Nb4Sn4S11ClSe4 in P3m1 / PBE+D3(BJ) / lattice constant a: 7.172 Å / lattice constant c: 11.66 Å
MAX-phase Zr2InN, Mo incorporated on the Zr sublattice, 1 in 16 / r2SCAN / lattice constant a: 3.272 Å / lattice constant c: 14.89 Å / mean distance from the doped site to its 3 nearest neighbours: 2.267 Å / change in volume per atom: -1.338 %